Calculations on K2ZrCl2I4 (C2/m) with r2SCAN yield a mean Zr-site bond distance (CN = 2) of 2.449 angstrom. Calculations on ZrTe2S (P21/m) with r2SCAN+D3(BJ) yield a mean Zr-site bond distance (CN = 2) of 2.617 angstrom.